Calculated properties

Compound; Space group; Case; Method; Remark; Result
Zn5HgSe6; P1; -; hybrid DFT (HSE06); -; calculated VBM–CBM gap 1.24 eV
Ga7As3Sb4; R3; -; DFT (r2SCAN); -; effective mass of electrons 0.03 m₀
SnTe; Pnma; +3.6% shear strain between [010] and [001]; r²SCAN+rVV10; -; "mean NN distance 2.952 Å; minimum distance from Sn to its nearest neighbors 2.952 Å; distance from tin to the furthest atom in its first coordination sphere 2.988 Å"
BaLaPt4; F-43m; -; MACE-MPA-0 (machine-learned potential); -; "Voigt–Reuss–Hill shear modulus 35.65 GPa; E_Hill 96.88 GPa; C11 150.8 GPa; C12 96.11 GPa; C44 42.57 GPa; ν (Hill average) 0.359"
MgCd3ZnS3Se2; P1; P1 ordering, 47% unlike pairs; r²SCAN+SOC; doubtful: it includes the strain energy of another functional's geometry; enthalpy of formation -0.97 eV per atom
Heusler DyPd2Pb; -; -; TM; -; cell volume per atom 19.6 A^3/atom
YNbSe4; C2/c; -; DFT (r2SCAN); -; average distance from the Se site to its first coordination shell 2.538 Å
ZrTi2N3; I4/mmm; -1.5% uniaxial deformation along [110]; MVS; -; density of states within about 0.2 eV of the Fermi energy 0.372 states/eV per atom
In3Ga2BAs6; P3m1; -; PET-OMAD-S (machine-learned potential); -; "C44 25.57 GPa; ν (Hill average) 0.302; estimated Vickers hardness (empirical correlation) 4.230 GPa; speed of sound (longitudinal, polycrystalline) 4.251 km s⁻¹; transverse elastic wave velocity in the polycrystal 2.265 km s⁻¹; Debye temperature (elastic) 261.4 K"
NbRh4Al; F-43m; -; DFT (PBEsol); -; lowest q = 0 optical phonon frequency ν_opt (minus sign if imaginary) -133.9 cm⁻¹
Ba2GeO4; P21/c; -; DFT (PBEsol); -; effective mass of electrons 0.39 m₀
Co2Pd2GeSi; P4mm; -; DFT (LDA); -; total magnetic moment per atom 0.00 μ_B/atom
SnPtSSe3; Cm; -; LMBJ; -; directionally averaged hole effective mass (harmonic mean) 0.540 m₀
Ni5GaP; P4/mmm; -; hybrid DFT (HSE06); without LO-TO splitting; highest optical phonon frequency at Γ 404 cm⁻¹
Sn2CdS3; I4/mmm; I4mm-ordered; DFT (PBEsol); -; "density of states within about 0.4 eV of the Fermi energy 0.101 states/eV per atom; ΔE relative to the I4/mmm configuration 0.000 meV per atom"
C8H10Sb2; P2_1/c; -; CHGNet 0.3.0+D3(BJ) (machine-learned potential); doubtful: it relaxed to a cell whose proportions differ from the given one's by over 8%; cell volume per atom 9.5 A^3/atom